GeSr2Zn2 (C2/m, monoclinic) was studied in r2SCAN, where its calculated electronic band gap equals 0.00 eV.

Ni2In3 (P-3m1) was studied in r2SCAN (remark: metallic, and in good metals electrons carry most of the heat), where its electron thermal conductivity k_e at 300 K (WF law) equals 100 W/m·K, its K/G equals 1.98, its longitudinal sound velocity equals 4.59 km s⁻¹, its speed of sound (transverse waves) equals 2.52 km s⁻¹, its mean sound velocity v_m equals 2.81 km s⁻¹, its Debye characteristic temperature equals 321 K and its minimal lattice thermal conductivity (k_min) equals 0.79 W/m·K.

Within r²SCAN+U, LaNiO6RuSr (Pc, monoclinic) is found to have a C11 of 256 GPa, a C12 of 121 GPa, a C13 of 130 GPa, a C22 of 225 GPa, a C23 of 103 GPa and a C33 of 265 GPa.

Ag2Ca2Ga3 (C2/m, monoclinic) was studied in r2SCAN, where its average Bader charge of Ca equals 1.36 e, its average Bader charge of Ag equals -0.76 e and its average Bader charge of Ga equals -0.40 e.